Computed values

| Formula | Space group | System | Functional | Remark | Result |
|---|---|---|---|---|---|
| FeAl | Pm-3m | brittle cleavage parallel to the (211) crystallographic plane, a cut that shares one atomic plane's atoms between the two sides, with Al outermost on one side and Fe on the other | PBEsol on rescaled r2SCAN geometries | not checked against measurements | relaxed cleavage energy (sum over both faces, 1×1 cell) 5.35 J/m^2 |
| CdS | F-43m | brittle cleavage parallel to the (111) crystallographic plane, cut between atomic planes 2.54 Å apart, with Cd outermost on one side and S on the other | r2SCAN+rVV10 on r2SCAN geometries | not checked against measurements; may depend on the slab's thickness | relaxed cleavage energy (sum over both faces, 1×1 cell) 2.52 J/m^2; rigid decohesion energy (sum over both surfaces, no relaxation) 2.63 J/m^2 |
| Pt2Si | I4/mmm | brittle cleavage parallel to the (110) crystallographic plane, cut between atomic planes 1.39 Å apart, with Pt outermost on one side and Si on the other | PBEsol on rescaled r2SCAN geometries | not checked against measurements | relaxed cleavage energy (sum over both faces, 1×1 cell) 4.39 J/m^2; rigid decohesion energy (sum over both surfaces, no relaxation) 4.59 J/m^2; σ_max of the rigid traction–separation curve (estimated at the r²SCAN peak position) 31.7 GPa |
| SrO | Fm-3m | brittle cleavage parallel to the (211) crystallographic plane, cut between atomic planes 1.05 Å apart, with Sr and O outermost on both sides | r²SCAN | not checked against measurements; may depend on the slab's thickness | relaxed cleavage energy (sum over both faces, 1×1 cell) 3.05 J/m^2 |
| Cu | Fm-3m | (100) cleavage through a layer of substitutional Hf on Cu sites, 3.92 Hf per nm² or 1 per 4 primitive cells of the plane, neutral cell, cut between atomic planes 1.79 Å apart | RPBE on rescaled r2SCAN geometries | not checked against measurements | ideal work of separation to form two relaxed surfaces 2.63 J/m^2 |
| Ru | P6_3/mmc | (0001) cleavage through a layer of substitutional Pb on Ru sites, 3.95 Pb per nm² or 1 per 4 primitive cells of the plane, neutral cell, cut between atomic planes 2.13 Å apart | r²SCAN | not checked against measurements; r2SCAN probably overstates the clean faces' magnetism | ideal work of separation to form two relaxed surfaces 3.47 J/m^2 |
| SiC | F-43m | brittle cleavage parallel to the (100) crystallographic plane, cut between atomic planes 1.09 Å apart, with Si outermost on one side and C on the other, reconstructed in a cell of 4.35 × 4.35 Å | r2SCAN+rVV10 on r2SCAN geometries | not checked against measurements; may depend on the slab's thickness | relaxed cleavage energy (sum over both faces, most stable structure found in r2SCAN) 7.43 J/m^2 |